compound; space group; system; functional; computed band gap [eV]
Ag3Zn6Ga2BO12; I222; +0.75% biaxial strain in the (010) plane; DFT-HSE06; 1.7
AlPtCoTi; P4_222; -; PBEsol+DMFT; 0.0
C52H46O4; P-1; external pressure of 3 GPa; non-SCC DFTB+LJ (tight binding); 2.2
NbIrCo2; Amm2; -1% uniaxial strain along [010]; DFT-r2SCAN; 0.0
TaCoIrAl5; P2; Pmm2 order; DFT-HSE06; 0.0
TiCu2O4; Fd-3m; -; DFT-r2SCAN; 0.0
Sc5Pb4; C2/m; -; DFT-HSE06; 0.0
Mg2ZrTiO6; R3; +3% biaxial strain in the (11-20) plane, other dimensions held; DFT-PBEsol; 3.5
Sn5S2SeTe2; R-3m; external pressure of 2 GPa; rSCAN; 0.0
Co3Ga2Ge; Cmmm; no spin; BEEF-vdW; 0.0
HgLi2SiS2Se2; Fmm2; -; r2SCAN0; 3.2
Pb2Al2KCs; P4mm; -; HSEsol; 0.0
YAg2In2; I4/mmm; -; DFT-HSE06; 0.0
Zr2NbB6; R-3m; -; PBEsol+DMFT; 0.0
Ta3Nb2W3; Immm; -; HISS; 0.0
Ta3HfSiC2; Cmcm; at the lattice parameters of HfZr3SiC2; DFT-HSE06; 0.0
NbCr3Al2C2; P3m1; -2% biaxial strain in the (0001) plane; DFT-r2SCAN; 0.0
C22H12N2O2S; P-1; at 1.5 GPa; HSE06+D3(BJ); 1.3
AlAgMg2S4; I-4; -; DFT (LDA); 2.3
VPt7; Fm-3m; at 4 GPa; DFT-r2SCAN; 0.0
RbTlRuF6; F-43m; -; SOGGA11; 0.0
CaCsSbCl6; P312; under biaxial strain of +1% in the (0001) plane, other dimensions fixed; DD-r2SCANH; 6.0
Ti2CaBaO6; Pmm2; -1.2% equibiaxial strain in (100); DFT-PBEsol; 2.1
Au4PtCr3; P2/m; +2.4% strain along [100], no Poisson relaxation; DFT-r2SCAN; 0.0